Simulation summary

According to rev-vdW-DF2, TiSn<sub>4</sub>S<sub>2</sub>Se<sub>8</sub> (No. 156) has a theoretical gap between filled and empty levels of 0.046 eV.
At the PBEsol0 level, V substituting for Ti in CdTiO3 (Pmc21) (1 in 8) shows a theoretical gap between filled and empty levels of 3.410 eV, a net spin moment of the cell of 1 μB and a largest spin moment on one atom of 0.808 μB.
At the HSE level, Sb substituting for Se (4-fold site) in Rb2ThAg2Se4 (C2/m) (12.5% Sb) shows a theoretical gap between filled and empty levels of 0.000 eV.
At the HISS level, Ba<sub>4</sub>Mg<sub>2</sub>AsO<sub>5</sub> (No. 5) (close pair) (remark: doubtful: the moment doesn't fit the electron count, so bands are partly filled on this k-mesh) shows a theoretical gap between filled and empty levels of 0.000 eV, a net spin moment of the cell of 1 μB and a largest spin moment on one atom of 0.312 μB.
According to DD-RSH-CAM, a Ga substitutional on Sn (GaSn) (site 1 of 2) in Sn<sub>2</sub>PtS<sub>3</sub>Se<sub>3</sub> (No. 156) (12.5% Ga) has a theoretical gap between filled and empty levels of 0.000 eV.
At the r²SCAN+D3(BJ) level, Mo<sub>4</sub>S<sub>5</sub>Se<sub>3</sub> (No. 156) shows a theoretical gap between filled and empty levels of 0.070 eV.
According to HSE06+D3(BJ), Cl substituting for Se (6-fold site) in Bi8Se3 (C2/m) (1 in 9) has a theoretical gap between filled and empty levels of 0.000 eV.
According to B3PW91, an As substitutional on Te (AsTe) (next to 2 Mg and 2 Zn) in MgZn<sub>3</sub>S<sub>2</sub>Te<sub>2</sub> (No. 6) (12.5% As) has a theoretical gap between filled and empty levels of 0.000 eV.
According to optPBE-vdW, a Fe substitutional on Mn (FeMn) in CoMnO<sub>3</sub> (No. 148) (1 in 8) has a theoretical gap between filled and empty levels of 0.000 eV.
At the r²SCAN level, In5Ga2As3Sb4 (Cm) shows a theoretical gap between filled and empty levels of 0.000 eV.
At the rVV10 level, Al substituting for S (site 2 of 3) in HfS3 (P21/m) (1 in 24) shows a theoretical gap between filled and empty levels of 0.000 eV.
According to r²SCAN+rVV10, a Sb substitutional on W (SbW) (site 4 of 4) in W<sub>2</sub>SSe<sub>3</sub> (No. 156) (1 in 12) has a theoretical gap between filled and empty levels of 0.000 eV.
According to r²SCAN+D3(BJ), a Br substitutional on Se (BrSe) (next to 1 Mo and 2 Re) in a sheet of TaMoReSe<sub>6</sub> (1 in 18) has a theoretical gap between filled and empty levels of 0.384 eV.
According to HSE, HfZrTiPd4As4 (Pm) has a theoretical gap between filled and empty levels of 0.000 eV.
According to GGA-PBEsol, a Cd substitutional on Zn (CdZn) in chalcopyrite zinc tin arsenide (No. 122) (1 in 8) has a theoretical gap between filled and empty levels of 0.018 eV.
At the r²SCAN+rVV10 level, CsIn3 (F222) shows a theoretical gap between filled and empty levels of 0.186 eV.